Calculations on an O atom (bonded to 3 In and 1 Ga; 3.28 Å from the defect) at an O vacancy (charge +2; the missing O was bonded to 2 In, 1 Ga and 1 Zn; nearest metals In at 2.3 Å, In at 2.3 Å, Zn at 2.5 Å, Ga at 2.9 Å and Ga at 3.2 Å) in amorphous InGaZnO4 with HSE06 on r²SCAN geometries (remark: such values missed their lab check; a learned potential made the glass) yield a ¹⁷O quadrupole coupling constant (C_Q) of 2.02 MHz.